Calculated properties

1. cubic BaSrInVO6 [F-43m]: AM05 V/N 12.9 Å3/atom
2. orthorhombic Y2CuGe6 [Amm2]: r2SCAN V/N 19.4 Å3/atom